First-principles data

Within r2SCAN+rVV10, GeSe(100) (Pnma) on a NaI(100) (Fm-3m) substrate is found to have a work of separation of 0.279 J m⁻², a minimum distance across the interface d_min of 3.42 angstrom and an interface dipole Δ of 0.106 eV.